At the mBEEF level, Ga<sub>2</sub>CuRh<sub>2</sub>MnTi<sub>2</sub> (P-4m2, #115) shows a heat of formation of -0.68 eV per atom.
At the PET-OMat-S (machine-learned potential) level, PbHg2STe2 (Imm2) shows a heat of formation of -0.18 eV per atom.
At the optB88-vdW level, MnFe2Pt2Ni5 (P4mm) (remark: doubtful: it includes the strain energy of another functional's geometry) shows a heat of formation of -0.02 eV per atom.
At the HSE level, AgCuHgGeTe4 (C2) (C2 order) (remark: doubtful: it includes the strain energy of another functional's geometry) shows a heat of formation of -0.11 eV per atom.
At the GGA-PBEsol level, Mg2Zr2AgPdIn2 (P-4m2) shows a heat of formation of -0.31 eV per atom.
According to N12, In<sub>7</sub>P<sub>2</sub>As<sub>4</sub>Sb (R3m, #160) has a heat of formation of -0.13 eV per atom.
According to optPBE-vdW, CdCuAgY (F-43m, #216) has a heat of formation of -0.26 eV per atom.
According to GGA-PBEsol, La<sub>3</sub>LuO (Pm-3m, #221) has a heat of formation of -1.18 eV per atom.
According to r²SCAN, Sc4Co2NiZn (R-3m) has a heat of formation of -0.32 eV per atom.
According to SevenNet-l3i5 (machine-learned potential), CrNbSi<sub>3</sub>C<sub>5</sub> (P3m1, #156) has a heat of formation of 0.00 eV per atom.
According to DFT-LDA, Ni4InSn2Sb (I4/mmm) (remark: doubtful: it includes the strain energy of another functional's geometry) has a heat of formation of 0.19 eV per atom.
According to HSE, IrSnTe4 (C2) (remark: doubtful: it includes the strain energy of another functional's geometry) has a heat of formation of -0.27 eV per atom.
According to r²SCAN, Na2TlPO4 (I-42m) has a heat of formation of -2.16 eV per atom.
According to GGA-PBEsol, Cd<sub>2</sub>ZnBe<sub>2</sub>SSe<sub>4</sub> (Cc, #9) (P1 configuration, 58% heteroatomic pairs) has a heat of formation of -0.65 eV per atom.
At the GGA-PBEsol level, BaSrZnLaTe4 (P2/m) shows a heat of formation of -1.23 eV per atom.
At the r²SCAN level, Mg2NiLi (Fm-3m) shows a heat of formation of -0.07 eV per atom.
At the PET-MAD-S 1.6 (machine-learned potential) level, ScGaN2 (R-3m) shows a heat of formation of -1.20 eV per atom.
At the MACE-MPA-0 (machine-learned potential) level, Ni<sub>2</sub>Pt<sub>2</sub>W (C2/m, #12) shows a heat of formation of -0.23 eV per atom.
According to WC, CdSr<sub>2</sub>BaTe<sub>4</sub> (P2/m, #10) has a heat of formation of -1.36 eV per atom.
According to rVV10, Cu2RhF6 (R-3) has a heat of formation of -1.48 eV per atom.
At the r2SCAN+SOC level, Au<sub>4</sub>Pd<sub>3</sub>Sc<sub>2</sub> (C2/m, #12) (remark: doubtful: it includes the strain energy of another functional's geometry) shows a heat of formation of -0.73 eV per atom.
According to SevenNet-0 (machine-learned potential), SnHfSr<sub>2</sub>S<sub>6</sub> (P4mm, #99) has a heat of formation of -1.33 eV per atom.
At the r²SCAN level, LaKSiSe<sub>2</sub>S<sub>2</sub> (P2<sub>1</sub>, #4) shows a heat of formation of -1.61 eV per atom.
According to r²SCAN, Al<sub>5</sub>InAsSb<sub>5</sub> (P3m1, #156) has a heat of formation of -0.28 eV per atom.